Simulation summary

| crystal | case | method | remark | minimum pseudocubic lattice parameter [Å] | middle pseudocubic lattice parameter [Å] | long-axis lattice parameter of the pseudocubic cell [Å] |
|---|---|---|---|---|---|---|
| m-phase ZrO2 (P21/c) with a titanium content of 12.5% of all cations | εxx = εyy = 0% referred to the polar phase's (111) plane, this phase's own lowest-energy orientation, one SQS realization, Zr28Ti4O64 | GGA-PBEsol | not checked against measurements; the monoclinic phase is strongly distorted | 5.050 | 5.144 | 5.381 |
| tetragonal (P42/nmc) Hf0.5Zr0.5O2 with Se on 3.12% of the anion sites | stress-free, one quasi-random Hf16Zr16O62Se2 cell | HSE | not checked against measurements; the tetragonal cell is distorted, and is tetragonal only on average | 5.130 | 5.149 | 5.308 |
| P42/nmc tetragonal ZrO2, Gd on 6.25% of cation sites, compensating O vacancies on 1.56% of O sites | fully relaxed Zr30Gd2O63 supercell, one special quasi-random structure | DFT-LDA | not checked against measurements | 5.049 | 5.061 | 5.099 |
| ZrO2:Lu,Nb (6.25 and 6.25 cat%, respectively) in the monoclinic P21/c phase | fully relaxed Zr28Lu2Nb2O64 supercell, one special quasi-random structure | GGA-PBEsol | not checked against measurements | 5.126 | 5.210 | 5.294 |